formula & space group & case & theory & remark & result \\
\hline
bare anatase TiO2(101) & - & reaction SiCl3* → SiCl2* + Cl* (further dissociation; following Si2Cl6 → SiCl3* + SiCl3*; the grafted Si is bonded to one O of the surface; SiCl3 = trichlorosilyl), 1.16 nm² cell & r²SCAN+rVV10 & other bonds change too & ZPE(TS) − ZPE(initial state of the path) -0.02 eV \\
AlN(10$\bar{1}$0) facet whose top Al atoms each carry one OH and whose top N atoms each carry one H & - & etch step *Al + *NH + HF(g) + HF(g) → *Al-F + *NH-H + HF(g) (HF splitting its H-F bond over Al and NH, with a second HF as the proton's relay), A$_{cell}$ = 0.93 nm² & RPBE//r²SCAN+rVV10 & not checked against measurements; a higher saddle may lie on the way; other bonds change too; the saddle covers only a later part of the step; the surface is metastable, as it has a lower form & E$_a$ (from the adsorbed state) 0.92 eV; energy of the transition state with respect to the infinitely separated reactants 0.19 eV; overall barrier height (greatest energy of any state above any preceding one, desorption steps included) 1.26 eV \\
fluorinated wurtzite ZnO(10$\bar{1}$0) with 11.9 F per nm² & - & F atom (in F6W; bonded to W, and to 2 Zn of the surface) of reacted WF6 (split into F5W (on O and Zn) and F (on Zn)), adsorption density 0.75 nm⁻² & r²SCAN+rVV10 & the surface is metastable, as it has a lower form; other products may be lower & fluorine–tungsten bond length 2.45 angstrom; F–Zn(surf) bond length 1.97 angstrom; z − z(top heavy atom of the adsorbate-free surface) -1.9 angstrom \\
β-Ga2O3 & C2/m & S on O's site next to a vacancy of O, on the O site with 3 Ga neighbours at a mean 1.91 Å and the O site with 3 Ga neighbours at a mean 1.87 Å, net spin 1 μB at charge +1 and 0 μB at charge 0, in a metastable form at charge +1 & DD-r²SCAN & one charge is never the lowest (negative U); the host also self-traps holes; such barriers missed their lab check, and real ones can be far lower & Marcus barrier for hole capture in charge state 0 0.42 eV \\
aminated monoclinic HfO$_2$(001) bearing 3.8 μ-NH$_2$ and 3.8 μ-OH per nm² & - & band of the wag of NH2 bonded to two Hf (mixed with the twist of NH2 bonded to two Hf; 2 modes per cell) at the reacting site before the step N-H* + MoO2Cl2 → N-MoO2Cl* + HCl, 1.1 nm² per periodic cell & r²SCAN+rVV10 & - & contribution of the assigned motion to the band 73 % \\
tetragonal titanium trialuminide & I4/mmm & Ti-site Os & DFT (r2SCAN) & - & q$_{Bader}$(Os) -3.84 e; local magnetic moment on Os 0 Bohr magnetons; trace of the relaxation volume tensor -8.2 Å^3; shortest osmium-aluminum distance 2.67 angstrom \\
bare ($\bar{1}$11) surface of monoclinic ZrO$_2$ & - & band of the Mo-Cl stretch of Cl bonded to Mo (one mode per cell) at the reacting site after the step MoO2Cl2 → MoO2Cl* + Cl*, 1.3 nm² per periodic cell & DFT-PBEsol & the product may have lower forms & mean length of the bonds involved in the stretch 2.251 angstrom \\
clean Ag(111) & - & band of the antisymmetric Si-C stretch of CH3 bonded to Si (mixed with the rock of CH3 bonded to Si; one mode per cell) at the reacting site after the step SiMe3(NMe2) → SiMe3* + NMe2*, 1.2 nm² per periodic cell & r²SCAN+rVV10 & not checked against measurements; the product may have lower forms & IR intensity per cell with the field normal to the surface 0.0 km/mol \\
van der Waals bilayer of WSSe in AbA BcB registry with the S sides of its two S-W-Se layers facing each other & - & under a normal load of 8 GPa, stacking sequence read from the bottom, uppercase = anion & r²SCAN+rVV10 & not checked against measurements & interlayer spacing d (between the facing atomic planes) 2.591 angstrom; potential step ΔV (upper minus lower vacuum) -156.9 mV; interlayer shear phonon frequency with the layers treated as rigid 29.8 cm⁻¹; rigid-layer LBM frequency 54.6 cm⁻¹; splitting between the two highest valence bands at K 174 meV; change in average atomic-site electrostatic potential from the bottom layer to the top layer -155.8 mV \\
dissociation of adsorbed SiF$_2$I into adsorbed SiF$_2$ and I on the Co/Si-terminated CoSi$_2$(110) surface & - & - & RPBE//rev-vdW-DF2 & - & reaction barrier measured from the adsorbed reactant 0.18 eV \\
α-germanium & - & Co on a lattice site, at the measured lattice, charge -2, spin 3/2, about Td symmetry, nucleus: Ge with 1 Co at 2.35 Å and 3 Ge at 2.45 Å, 2.35 Å from the atom with the most spin, mean of 4 alike & hybrid DFT (HSE06) & the isotropic part lacks core polarization & isotropic ⁷³Ge hyperfine constant -8.84 MHz; ⁷³Ge dipolar hyperfine constant T (A∥ = a$_{iso}$ + 2T) 0.13 MHz \\
amorphous In-Ga-Zn-O (In:Ga:Zn = 1:3:2) & - & O atom (bonded to 1 In and 2 Ga; to 1 In, 2 Ga and 1 Zn without the defect; 3.78 Å from the defect) at an O vacancy with one H 3.9 Å away (charge -1; as H on metal; the missing O was bonded to 2 Ga and 1 Zn; the metals nearest to the vacant site are Zn at 1.2 Å, Ga at 1.8 Å, Ga at 2.2 Å, Zn at 3.1 Å and Zn at 3.6 Å) & HSE06 on r²SCAN geometries & such values missed their lab check; a learned potential made the glass; metals trap two of the electrons, and in HSE06 such forms are almost never as stable as charge +1; includes a lasting rearrangement of the glass & ¹⁷O quadrupolar coupling constant C_Q 4.11 MHz \\
Ta–O bond cleavage in TaO(OH)$_2$-OTaO(OH)$_2$ (a cluster model of Ta$_2$O$_5$) by HF in aqueous solution & - & 1 M etchant, 3 more waters treated explicitly, bond from the metal to the incoming group forms first & PBE0-D3(BJ)/SMD//B3LYP-D4 & this method missed its lab check; the metal has fewer neighbors than in many solids, so may react far more easily than its film; the metal may hold too few waters; ωB97M-V's barriers on metals are below measured ones; forms with a further bridge, which can be much lower, were left out & Gibbs free energy barrier at 25 °C (largest rise from the reactants or any preceding minimum) 67.0 kJ mol⁻¹; log10 of the Eyring rate constant per bond (s⁻¹) at 25 °C and 1 M etchant 1.0 \\
Ti adatom on Ru(10$\bar{1}$0) & - & - & transition-state theory on PBEsol & the same calculation in r2SCAN+rVV10 missed its lab check on barriers & per-path rate constant for hopping in the direction with the second-lowest barrier at 25 °C 0.00011 s⁻¹; per-path rate constant for hopping in the direction with the second-lowest barrier at 100 °C 0.20 s⁻¹; per-path rate constant for hopping in the direction with the second-lowest barrier at 250 °C 1100 s⁻¹; per-path rate constant for hopping in the direction with the second-lowest barrier at 400 °C 120000 s⁻¹ \\
bare InP(110) & - & surface In atom (bonded to 3 P, and to O of the adsorbate; 0.5 Å below the adsorbate-free surface's top heavy atom) beside intact adsorbed iPrOH, coverage 0.68 per nm² & PBEsol ΔSCF on r²SCAN+rVV10 geometries & its lab check passed, but had no case like this & In 3d5/2 CLS relative to the substrate component 0.11 eV \\
V_O with 2 added H near the a-La$_2$O$_3$/a-SiO$_2$ interface & - & d$_{int}$ = 0.5 Å (in a-La$_2$O$_3$, from interface #1) & DFT (r2SCAN) & one site in one model; a nearby site is lower; a lower state of another sort isn't counted; includes a wider rearrangement of the stack; a lower structure may be missing; the passivant doesn't stay bonded at the defect; an unsure charge correction; not checked against measurements & binding energy of 2 H relative to free atoms (positive = bound), with the Fermi level at the valence band maximum of amorphous La$_2$O$_3$ 9.44 eV \\
[Zr(C$_6$H$_4$NO$_2$)(OH)(H$_2$O)$_5$]²⁺ complex in water & - & dodecahedral, singlet, ligand bound by 1 carboxyl O and 1 ring N; ligand, in any protonation state: picolinate & ωB97M-V/SMD//B3LYP-D4 with no outer waters & - & intrinsic atomic orbital (IAO) charge of the Zr atom 1.76 e; intrinsic atomic orbital charge on the picolinate ligand -0.39 e; average H2O ligand charge (IAO) 0.20 e; intrinsic atomic orbital (IAO) charge of the hydroxo ligand -0.40 e; max q$_{IAO}$(H) 0.445 e \\
first transition state in cleaving the Si-O bond of a SiF$_3$-OSi(OH)$_3$ cluster (model of SiO$_2$) with H$_2$O$_2$ in water, keeping the O-O bond of H$_2$O$_2$ & - & 3 further explicit waters, etchant at 1 mol/L, associative path; at this point: Si-O forms and H transfer & ωB97M-V/SMD//B3LYP-D4 & - & Si-O Wiberg bond order (bond to the leaving group) 0.74; intrinsic atomic orbital (IAO) charge on the Si center 2.08 e; intrinsic atomic orbital (IAO) charge of the departing oxygen -1.02 e; Wiberg index of the developing Si···O bond 0.23 \\
polar orthorhombic (Pca21) ZrO2 with Sc on 6.25% of the cation sites and H on 3.12% of the anion sites & - & stress-free, one quasi-random Zr30Sc2O62H2 cell, uniform polarization reversal with the polar and spacer layers swapping roles & DFT (r2SCAN) & not checked against measurements; another path to the same state is lower & ferroelectric switching barrier 90.1 meV per formula unit \\
bilayer of a-Al$_2$O$_3$ on top of a-In$_3$GaZn$_2$O$_8$ & - & Zn atom (bonded to 4 O at 1.90 to 2.02 Å; 3.4 Å from the defect's centre; 1.9 Å into the amorphous In3GaZn2O8 from the interface) at an O vacancy with added 2 H (charge +4; 2.3 Å into the amorphous In3GaZn2O8 from the interface) in a stack & HSE06 ΔSCF & atoms' shifts narrowly missed their lab check; one small model of the interface; includes a wider rearrangement of the stack; an unsure alignment; the passivant doesn't stay bonded at the defect; the defect has rebonded away from its first site & Zn 2p core-electron binding energy shift (ΔCEBE), zeroed at the interior average of the amorphous In$_3$GaZn$_2$O$_8$ film without the defect 0.23 eV \\
bare amorphous Al2O3 & - & surface Al atom (bonded to 3 O, and to N of the adsorbate; 0.2 Å below the adsorbate-free surface's top heavy atom) beside intact adsorbed NH3, coverage 0.90 per nm² & r²SCAN on r²SCAN+rVV10 geometries & one small patch, and a learned potential made the glass & Bader charge on Al in the ground state 2.46 e; Bader charge on Al in the core-hole state, including the charge of the hole 2.92 e \\
Ga-Zn-O in the amorphous phase (Ga:Zn at. ratio 1:5) & - & Zn atom (bonded to 4 O; 3.05 Å from the defect) at an O vacancy holding two H (charge +2; as one H on metal and a hydroxyl; the missing O was bonded to 1 Ga and 3 Zn; nearest metals Ga at 1.7 Å, Zn at 2.1 Å, Zn at 2.1 Å, Zn at 2.3 Å and Zn at 3.4 Å) & HSE06 on r²SCAN geometries & such values missed their lab check; a learned potential made the glass & nuclear quadrupole coupling constant C_Q of ⁶⁷Zn 25.3 MHz \\
reaction Co(acac)2(g) + 0.6735 SiH(CH3)3(g) → Co(s) + 0.6735 Si(CH3)3(OC(CH3)(CHC(CH3)(O)))(g) + 0.9388 CHCCHCO(g) + 6/7 CO2(g) + 2.02 CH4(g) & - & acac: acetylacetonate & optB88-vdW//rev-vdW-DF2 & this method missed its lab check, putting depositions too far uphill & reaction energy from total electronic energies 1.83 eV; reaction free energy ΔG(T = 200 °C, p$_i$ = 1 bar for each gas) -0.62 eV; reaction free energy ΔG(T = 300 °C, p$_i$ = 1 bar for each gas) -1.09 eV; reaction free energy ΔG(T = 400 °C, p$_i$ = 1 bar for each gas) -1.55 eV \\
Si(100)-(2×1), with one H on each dimer atom, after adding 5.1 HCl per nm² & - & one impact of a neutral 25 eV Ar atom, θ = 0°, impact point 0.1 Å from the uppermost Si atom, impact parameter 1.65 Å to an Cl at +1.1 Å and 0.10 Å to an Si at 0 Å relative to the top, T$_s$ = 0 K, at the instant of maximum projectile force & r²SCAN+rVV10 on r²SCAN geometries & not checked against measurements; one trajectory, not a mean & E$_{pot}$ relative to the resting slab plus the isolated projectile 13.13 eV \\
the reaction NH3* → NH2* + H* on Mo(321) precovered with 10.8 F per nm² & - & 1.11 nm² cell & harmonic transition-state theory on r²SCAN+rVV10//rev-vdW-DF2 & the same calculation in rev-vdW-DF2 missed its lab check on clean surfaces' barriers; any barrier to entering the layer is left out & log10 of the reactive sticking probability at 300 °C, assuming no blocking by the layer -4.5 \\
cubic Al1 Sc1 & Pm$\bar{3}$m & V_Al–B complex & r²SCAN+rVV10 on rescaled r²SCAN geometries & not checked against measurements & common logarithm of the vacancy content per matrix atom that puts half of the B in B–vacancy complexes at 100 °C -11.7; common logarithm of the vacancy content per matrix atom that puts half of the B in B–vacancy complexes at 400 °C -6.9; common logarithm of the vacancy content per matrix atom that puts half of the B in B–vacancy complexes at 800 °C -4.7 \\
In-Ga-O in the amorphous phase (In:Ga at. ratio 3:1) & - & O atom (bonded to 2 In and 2 Ga; 3.45 Å from the defect) at interstitial H (charge -1; as a hydroxyl; nearest metals In at 2.5 Å, Ga at 2.7 Å, In at 2.8 Å, In at 2.8 Å and In at 3.1 Å) & DFT (r2SCAN) & such values missed their lab check; a learned potential made the glass; metals trap two of the electrons, and in HSE06 such forms are almost never as stable as charge +1 & ¹⁷O quadrupolar coupling constant C_Q 1.63 MHz; electric field gradient asymmetry parameter 0.69 \\
(101) surface of α-cristobalite SiO$_2$ with 4.9 Q³ silanols/nm² & - & band of the Si-O stretch of O bonded to Si and Zn (one mode per cell) at the reacting site after the step O-SiMe3* + ZnEt2 → O-ZnEt* + SiMe3Et (earlier: SiMe3(NMe2) binds at O-H and loses NMe2 as HNMe2), 1.6 nm² per periodic cell & r²SCAN+rVV10 & not checked against measurements; the product may have lower forms & IR intensity per cell with the field normal to the surface 180 km/mol \\
Al/Ru-terminated RuAl(110) with an adlayer of I atoms & - & slab cell with a surface area of 1.01 nm² & RPBE//rev-vdW-DF2 & not checked against measurements & integral formation energy per adsorbate at 1.0 nm⁻², referred to gaseous I2 -1.67 eV; integral formation energy per adsorbate at 2.0 nm⁻², referred to gaseous I2 -1.72 eV; integral formation energy per adsorbate at 3.0 nm⁻², referred to gaseous I2 -1.68 eV; integral formation energy per adsorbate at 3.9 nm⁻², referred to gaseous I2 -1.66 eV; integral formation energy per adsorbate at 4.9 nm⁻², referred to gaseous I2 -1.53 eV; integral formation energy per adsorbate at 5.9 nm⁻², referred to gaseous I2 -1.42 eV \\
the reaction SiH3CH3* → SiH2CH3* + H* on Si-terminated tetragonal MoSi2(112) precovered with 16.9 F per nm² & - & 1.24 nm² cell & rev-vdW-DF2 & this method missed its lab check on clean surfaces' barriers; the layer has a lower arrangement that the search missed; the surface itself rearranges; the layer rearranges into a higher form than its reference, and a lower one may exist; may include a further rebuilding of the surface; only an estimate, as no saddle converged; it binds differently on the clean surface & change in apparent activation energy relative to the clean surface, both measured from the gas phase 1.22 eV \\
zincblende carborundum & - & Si-site Co, neutral charge state with 1 unpaired electron & r²SCAN + T-matrix & not checked against measurements; leaves out scattering by the defect's spin or reorientation; rough, as its spin state depends on the k-points; rough, as a distortion around the defect is nearly unstable & lowest-lying phonon scattering resonance frequency, phase-shift derived, sharp or broad 2.1 THz \\
a-InGaZnO$_4$ obtained at a quenching rate of 270 K ps⁻¹ & - & O atom (bonded to 1 In, 1 Ga and 2 Zn; 2.60 Å from the defect) at an O vacancy holding one H (charge -1; as H on metal; the missing O was bonded to 1 In, 1 Ga and 2 Zn; nearest metals Ga at 1.7 Å, Zn at 1.9 Å, In at 2.1 Å, Zn at 2.2 Å and Zn at 3.4 Å) & LAK on r²SCAN geometries & such values missed their lab check; a learned potential made the glass; metals trap two of the electrons, and in HSE06 such forms are almost never as stable as charge +1 & ¹⁷O quadrupolar coupling constant C_Q 2.09 MHz \\